[optB88-vdW] CaZnSi (#63): near-Fermi-level density of states (DOS, window half-width ≈ 0.4 eV) = 0.281 states/eV per atom
[vdW-DF3-opt2] Zn3Al (#221): near-Fermi-level density of states (DOS, window half-width ≈ 0.4 eV) = 0.311 states/eV per atom